Computed values

| formula | symmetry | system | observed | functional | remark | result |
|---|---|---|---|---|---|---|
| AlAs3Ga2 | C222, no. 21 | - | - | DFT (PBEsol) | - | min. optical phonon freq. at Γ (imag. as negative) 71.43 cm⁻¹ |
| Cs2SnCl2I2 | I4/mmm | +1.6% biaxial strain in the (100) plane | - | DFT (PBEsol) | - | min. optical phonon freq. at Γ (imag. as negative) 24.46 cm⁻¹ |
| Ca4ClIN2 | P-6m2, no. 187 | under uniaxial strain of -3% in the [11-20] direction | - | DFT (r2SCAN) | - | min. optical phonon freq. at Γ (imag. as negative) 63.68 cm⁻¹ |
| HgZn4STe4 | R3m | +1% uniaxial strain along [1-100] | - | DFT (r2SCAN) | - | min. optical phonon freq. at Γ (imag. as negative) 18.95 cm⁻¹ |
| Bi2Mn2Sr | I4/mmm, no. 139 | at a pressure of 0.5 GPa | - | SevenNet-l3i5 (machine-learned potential) | doubtful: it relaxed to a cell whose proportions differ from the given one's by over 8% | min. optical phonon freq. at Γ (imag. as negative) -38.47 cm⁻¹ |
| Ca2N4SeSr6 | R3m, no. 160 | +0.8% isotropic strain within the (0001) plane | - | PET-MAD-S 1.6 (machine-learned potential) | - | min. optical phonon freq. at Γ (imag. as negative) 55.67 cm⁻¹ |
| Al4Cu3Ti | P4/mmm, no. 123 | - | - | hybrid DFT (HSE06) | - | min. optical phonon freq. at Γ (imag. as negative) 72.45 cm⁻¹ |
| As3Ga7P3Sb | R3m, no. 160 | under uniaxial strain of +1.2% in the [0001] direction | - | MACE-MPA-0 (machine-learned potential) | - | min. optical phonon freq. at Γ (imag. as negative) 32.64 cm⁻¹ |
| HgO4Rh2 | Fd-3m, no. 227 | - | - | DFT (r2SCAN) | - | min. optical phonon freq. at Γ (imag. as negative) 76.16 cm⁻¹; direction-averaged lattice contribution to the thermal conductivity at room temperature 8.750 W/m·K; mean κ_lat of the monoisotopic crystal at room temperature 8.763 W/m·K |
| tetragonal diiron boride | I4/mcm, no. 140 | at a pressure of 8 GPa | - | DFT (PBEsol) | - | min. optical phonon freq. at Γ (imag. as negative) 195.0 cm⁻¹ |
| 2H-SnS2 | P-3m1 | +2.25% shear strain between [0001] and [11-20] | - | r2SCAN+D3(BJ) | - | min. optical phonon freq. at Γ (imag. as negative) 207.5 cm⁻¹ |
| Cl3NaNi | R-3, no. 148 | - | - | hybrid DFT (HSE06) | - | min. optical phonon freq. at Γ (imag. as negative) 102.9 cm⁻¹ |
| K3NbSeTe3 | R3m, no. 160 | - | - | DFT (r2SCAN) | - | min. optical phonon freq. at Γ (imag. as negative) 46.44 cm⁻¹; direction-averaged optical dielectric constant 4.948; n_∞ (orientational average) 2.224 |
| magnesium selenide | R3m, no. 160 | under uniaxial strain of +2% in the [1-100] direction | unstrained MgSe (rock salt, Fm-3m): refractive index 2.44 (at 589 nm); unstrained MgSe (rock-salt, Fm-3m): electronic permittivity 5.95 | DFT (r2SCAN) | - | min. optical phonon freq. at Γ (imag. as negative) 52.34 cm⁻¹; direction-averaged optical dielectric constant 4.241; n_∞ (orientational average) 2.059 |
| Mg2Pd3Sb | P-3m1, no. 164 | +2.4% isotropic strain within the (0001) plane | - | hybrid DFT (HSE06) | - | min. optical phonon freq. at Γ (imag. as negative) 61.73 cm⁻¹ |
| STe5Zr3 | P3m1, no. 156 | - | - | rVV10 | - | min. optical phonon freq. at Γ (imag. as negative) 20.05 cm⁻¹ |